[DFT (PBEsol)] bare Si(100), with buckled dimers (p(2×2)), band of the antisymmetric C-H stretch of CH3 bonded to N (mixed with the C-H stretch of CH3 bonded to N; the lower in wavenumber of 2 such; 2 modes per cell) at the reacting site after the step HfCp(NMe2)3 → Hf(C5H5)(NMe2)2* + NMe2*, 1.2 nm² cell (remark: the product may have lower forms): mean bond distance of the stretching bonds = 1.111 angstrom
[r²SCAN+rVV10] amorphous SiO₂ with 4.1 OH/nm², band of the Hf-Cl stretch of Cl bonded to Hf (one mode per cell) at the reacting site before the step (O)2HfCl2* + H2O → (O)2HfCl(OH)* + HCl (earlier: HfCl4 binds at O-H and loses Cl as HCl, then the grafted group loses Cl as HCl to another O-H), 1.5 nm² cell (remark: one small patch, and a learned potential made the glass): mean bond distance of the stretching bonds = 2.309 angstrom, longitudinal Cartesian force constant between the bonded atoms = 16.2 eV/Å²
[DFT (PBEsol)] amorphous InGaZnO₄ with 6.9 OH/nm², band of the antisymmetric Si-O stretch of O bonded to Ga and Si (mixed with the Ga-O stretch of O bonded to Ga and Si; one mode per cell) at the reacting site after the step O-H* + O-SiH3* → (O)2SiH2* + H2 (earlier: SiH3(NiPr2) binds at O-H and loses NiPr2 as HNiPr2), 1.2 nm² cell (remark: one small patch, and a learned potential made the glass; the product may have lower forms): mean bond distance of the stretching bonds = 1.641 angstrom
[rev-vdW-DF2] clean Ir(111) surface, band of the symmetric Ta-Cl stretch of Cl bonded to Ir and Ta (one mode per cell) at the reacting site after the step TaCl5 → TaCl4* + Cl*, 1.0 nm² cell (remark: the product may have lower forms): mean bond distance of the stretching bonds = 2.431 angstrom